Compound; Case; Theory; Mean bond length from Hf to the ligand's phenolic O [Å]; Average hafnium–hydroxide bond distance [angstrom]; Number of solute–outer water hydrogen bonds with the solute as donor; Number of hydrogen bonds accepted from outer-sphere water molecules
[Hf(C6H4O2)(OH)4]2- in aqueous media; "octahedral, singlet, ligand bound by 2 phenolic O; ligand, in any protonation state: catecholate"; B3LYP-D4/C-PCM with 12 explicit outer waters; 2.168; 2.098; 3; 12